Crystal  Space group  Theory  Energy of formation [eV per atom]
Li29Mg6Ni4  I4/mmm  r²SCAN  -0.01
TlZr2S4  P21/m  r²SCAN  -1.58
K3TlNbO3F3  R3c  r2SCAN+rVV10  -2.60
Sr3PtBO2N  P4/nmm  r2SCAN+rVV10  -2.05
InGeSe3  P-31m  r2SCAN+rVV10  -0.52
Ba15LaAcSn15O48  P1  B3LYP  -2.35
LiRuGaSn  F-43m  r2SCAN+rVV10  -0.24
GaSnSbSiS6  P-1  optB86b-vdW  -0.49
NaCa2Mg8Rh4  I4/mmm  r²SCAN  -0.30
CuAuGa  P-62m  r²SCAN  -0.07
Pd12Tl4B  Cmmm  r²SCAN  -0.28
Be8Ge8BiP15  P1  r2SCANh  -0.28
Pd5In2Al  Pbam  r²SCAN  -0.67
Hf3N4  Pbam  r²SCAN  -1.84
LaCuGe  P63/mmc  r²SCAN  -0.74
CsCu3Co4Ge2O12  C2/m  r2SCAN+U  -1.40